When NaCaTiTaO₆ (P2₁) is calculated with r2SCAN meta-GGA, the E_coh is 6.44 eV/atom.

When Li₃Cd (Pm3̄m) is calculated with r²SCAN, from the optical spectrum, the ħω_p (Drude) is 6.80 eV.

We ran r2SCAN meta-GGA on LuMgZn2 (Fm-3m) and found that its net magnetization is 0.00 μB/atom.

We ran HSE06 hybrid DFT on CsIn(TeO3)BrCl (P21/c) and found that its formation energy per atom is -1.36 eV/atom.

When MgSb₂(BF₄)₂F₆ (R3) is calculated with r²SCAN+rVV10, the formation energy per atom is -2.94 eV/atom.

When Sr₂Rh₄IrB₄ (Fmmm) (spin-orbit: if heavy) is calculated with Eliashberg theory (on r²SCAN's linear response, with PBEsol's spin-orbit correction), the superconducting transition temperature from isotropic Eliashberg theory is 4.2 K, the r2SCAN superconducting critical temperature from the anisotropic Eliashberg equations with any spin–orbit coupling (SOC) correction applied is 6.7 K, the electron-phonon coupling constant λ is 0.59, the ω_log (r2SCAN, with any SOC correction) is 27.7 meV, the Sommerfeld constant from r2SCAN with any spin-orbit coupling correction included is 17.66 mJ/(mol K²) and the r2SCAN London penetration depth λL in the clean limit, including any SOC correction is 74 nm.

We ran Boltzmann transport at a constant relaxation time (r²SCAN's bands fitted to HSE06's, with spin-orbit coupling) on zincblende ZnPo and found that its p-type power factor maximised over carrier concentration at 300 K for a 10 fs scattering time is 3.6 μW/(cm K²), its p-type PF_max (best axis, 300 K, τ = 10 fs) is 3.6 μW/(cm K²), its thermopower of the undoped material at 300 K is -69 uV/K, its conductivity effective mass at a hole concentration of 10²⁰ cm⁻³ and 300 K is 0.45 m_0, its CRTA Seebeck coefficient α at a p-type carrier density of 10²⁰ cm⁻³ and 300 K is 73 uV/K and its p-type PF_best/PF_worst at 300 K and the optimal doping for the best axis is 1.0.

We ran r2SCAN meta-GGA on the Zr₂O (111) surface (Pnnm) and found that its work function is 3.54 eV.